First-principles data

Task: estimate the optB88-vdW//rev-vdW-DF2 result for the reaction cyclo[C(C(C)(CH))CHCHCCHCH]* → CHCHC(C(C)(CH))CHCHC* on Ru(10-11) (remark: the same calculation in rev-vdW-DF2 missed its lab check).
Answer: activation barrier from the adsorbed reactant 1.07 eV

Task: estimate the r2SCAN+rVV10//rev-vdW-DF2 result for *Mo(NH2)(OH) → *Mo(H2O)(NH) on β-Mo2N(001) (Mo/N termination) (remark: the same calculation in rev-vdW-DF2 missed its lab check; the program warned about an electronic state).
Answer: activation barrier from the adsorbed reactant 2.06 eV

Task: estimate the rev-vdW-DF2 result for the reaction CH2N* → CH2* + N* on Al-terminated θ-CuAl2(001) (remark: this method missed its lab check).
Answer: activation barrier from the adsorbed reactant 1.10 eV

Task: estimate the rev-vdW-DF2 result for the dissociation step *B2 → 2 *B on the (111) facet of NiSi terminated by both Ni and Si (remark: this method missed its lab check; the saddle has no imaginary mode on a rigid slab; the barrier may be too low, as DFT didn't follow the whole path).
Answer: activation barrier from the adsorbed reactant 0.49 eV

Task: estimate the RPBE//rev-vdW-DF2 result for CH3CH2CH* → CH3CH2C* + H* on Rh(211).
Answer: activation barrier from the adsorbed reactant 0.34 eV

Q: What does optB88-vdW//rev-vdW-DF2 give for dissociation of adsorbed CH2CC into CHCC* and H* on Si-terminated NbSi2(10-12) (remark: the same calculation in rev-vdW-DF2 missed its lab check)?
A: The activation barrier from the adsorbed reactant is 0.87 eV.

Q: What does r2SCAN+rVV10//rev-vdW-DF2 give for the reaction Al(CH3)2F* → Al(CH3)2* + F* on Al/Ni-terminated NiAl(110) (remark: the same calculation in rev-vdW-DF2 missed its lab check; the top lies below the separated reactants or products)?
A: The activation barrier from the adsorbed reactant is 0.59 eV and the energy of the transition state relative to the gas-phase reactant is -0.89 eV.

Q: What does r2SCAN+rVV10//rev-vdW-DF2 give for the reaction W((CH3)3CN)2(N(CH3)2)2* → W((CH3)3CN)2(N(CH3)2)* + N(CH3)2* on W(110) (remark: the same calculation in rev-vdW-DF2 missed its lab check)?
A: The activation barrier from the adsorbed reactant is 0.18 eV and the energy of the transition state relative to the gas-phase reactant is -5.01 eV.

Task: estimate the optB88-vdW//rev-vdW-DF2 result for the dissociation step *CHCCHCHCO → *CCHCHCO + *CH on the (110) facet of Mo (remark: the same calculation in rev-vdW-DF2 missed its lab check).
Answer: activation barrier from the adsorbed reactant 0.82 eV

Task: estimate the optB88-vdW//rev-vdW-DF2 result for the reaction CH2C* → CH2* + C* on Sc/Si-terminated ScSi(010) (axes c < a < b) (remark: the same calculation in rev-vdW-DF2 missed its lab check; the program warned about an electronic state).
Answer: activation barrier from the adsorbed reactant 1.71 eV

Q: What does rev-vdW-DF2 give for AlH(CH3)2I(ads) → AlH(CH3)I(ads) + CH3(ads) on mixed-terminated (Al/Sc) Al3Sc(111) (remark: this method missed its lab check; only an estimate, as no saddle converged; further bonds break past the saddle)?
A: The activation barrier from the adsorbed reactant is 0.94 eV.

Task: estimate the r2SCAN+rVV10//rev-vdW-DF2 result for H atom transfer from adsorbed CH3CH2CH3 to the Si-terminated (112) surface of tetragonal WSi2, leaving CH3CH2CH2* (remark: the same calculation in rev-vdW-DF2 missed its lab check).
Answer: activation barrier from the adsorbed reactant 1.30 eV and energy of the transition state relative to the gas-phase reactant 0.98 eV

Task: estimate the r2SCAN+rVV10//rev-vdW-DF2 result for NH2* → NH* + H* on C49 TiSi2(021) (Si-terminated, a < c < b setting) (remark: the same calculation in rev-vdW-DF2 missed its lab check).
Answer: activation barrier from the adsorbed reactant 1.31 eV

Task: estimate the RPBE//rev-vdW-DF2 result for the reaction NH2N* → NH2* + N* on Ni(111).
Answer: activation barrier from the adsorbed reactant 0.96 eV

Task: estimate the r2SCAN+rVV10//rev-vdW-DF2 result for CHNCH* → CHNC* + H* on Ir(111) (remark: the same calculation in rev-vdW-DF2 missed its lab check).
Answer: activation barrier from the adsorbed reactant 0.62 eV

Q: What does RPBE//rev-vdW-DF2 give for the reaction MoBr* → Mo* + Br* on Si-terminated tetragonal MoSi2(112)?
A: The activation barrier from the adsorbed reactant is 0.97 eV.

Task: estimate the RPBE//rev-vdW-DF2 result for dissociation of adsorbed AlHCl into AlCl* and H* on Al-terminated RuAl(100).
Answer: activation barrier from the adsorbed reactant 0.88 eV

Q: What does rev-vdW-DF2 give for the SiH3* → SiH2* + H* step on the Si-terminated IrSi(011) slab (axes b < a < c) (remark: this method missed its lab check; the saddle is mainly another motion than the bond's breaking; further bonds break past the saddle)?
A: The activation barrier from the adsorbed reactant is 0.46 eV.

Q: What does rev-vdW-DF2 give for the reaction Al(C2H5)Cl* → AlCl* + C2H5* on Al/Ir-terminated IrAl(110) (remark: this method missed its lab check)?
A: The activation barrier from the adsorbed reactant is 0.60 eV.

Task: estimate the r2SCAN+rVV10//rev-vdW-DF2 result for AlHCl2* → AlHCl* + Cl* on Cu(111) (remark: the same calculation in rev-vdW-DF2 missed its lab check).
Answer: activation barrier from the adsorbed reactant 0.27 eV and energy of the transition state relative to the gas-phase reactant -1.60 eV

Task: estimate the optB88-vdW//rev-vdW-DF2 result for Ti(HI)NI(ads) → TiNI(ads) + HI(ads) on mixed-terminated (N/Ti) TiN(100) (remark: the same calculation in rev-vdW-DF2 missed its lab check; the top lies below the separated reactants or products).
Answer: activation barrier from the adsorbed reactant 0.39 eV

Task: estimate the RPBE//rev-vdW-DF2 result for the CH3CCHCH* → CH2CCHCH* + H* step on the Si-terminated PtSi(011) slab (axes b < a < c).
Answer: activation barrier from the adsorbed reactant 1.29 eV

Q: What does r2SCAN+rVV10//rev-vdW-DF2 give for the reaction HiPr-amd* → iPr-amd* + H* on Co/Si-terminated CoSi(100) (HiPr-amd: N,N'-diisopropylacetamidine, iPr-amd: N,N'-diisopropylacetamidinate) (remark: the same calculation in rev-vdW-DF2 missed its lab check; the slab's lower magnetic state isn't used)?
A: The activation barrier from the adsorbed reactant is 0.74 eV and the energy of the transition state relative to the gas-phase reactant is -1.53 eV.